monoclinic Mn$_{2}$CoPt$_{8}$ in C2/m
functional: r²SCAN
average Bader volume per Mn atom: 9.8 Å3
average Bader volume per Co atom: 10.1 Å3
average Bader volume per Pt atom: 16.7 Å3

triclinic CoNi$_{4}$Ir in P$\bar{1}$
functional: r²SCAN
3d-projected local density of states at the Fermi level per eV per cobalt atom: 0.76
3d-projected local density of states at the Fermi level per eV per nickel atom: 0.80
5d-projected local density of states at the Fermi level per eV per iridium atom: 0.50

hexagonal TaWGe in P$\bar{6}$2m
functional: r²SCAN
per-atom electron population of the occupied Ta(5d) states: 4.0
barycentre of the filled part of the Ta 5d band referenced to the Fermi energy: -2.84 eV
per-atom electron population of the occupied W(5d) states: 5.2
barycentre of the filled part of the W 5d band referenced to the Fermi energy: -2.49 eV
per-atom electron population of the occupied Ge(4s) states: 1.2
barycentre of the filled part of the Ge 4s band referenced to the Fermi energy: -10.22 eV

monoclinic CsCl$_{4}$F in C2/m
functional: HSE
calculated direct band gap: 3.87 eV
bandgap calculated with spin–orbit coupling (SOC): 3.80 eV

triclinic Ba$_{2}$As$_{6}$O$_{11}$ in P$\bar{1}$
functional: r²SCAN
cell volume per atom: 16.9 A^3/atom

cubic CePu$_{2}$O$_{4}$ in Fd$\bar{3}$m
functional: r2SCAN+U
CIELAB lightness L*: 50
CIELAB a* (+ red, − green): 0.00
b* (CIELAB color): 7
C*$_{ab}$: 7

cubic IrTe$_{2}$ in Pa$\bar{3}$
functional: r²SCAN
5d-projected local density of states at the Fermi level per eV per iridium atom: 0.96
5s-projected local density of states at the Fermi level per eV per tellurium atom: 0.10
5p-projected local density of states at the Fermi level per eV per tellurium atom: 0.53

rhombohedral Sc$_{8}$PSe$_{4}$S$_{3}$ in R$\bar{3}$m
functional: r²SCAN
free-carrier plasma energy without interband screening: 3.59 eV
lowest of the three principal unscreened plasma energies: 2.77 eV
lowest-energy plasmon: 18.85 eV
plasmonic quality factor −ε$_{1}$/ε$_{2}$ at 633 nm: 0.69
solar energy absorption of an opaque layer: 47 %
luminous transmittance of a 10 nm thick film: 67 %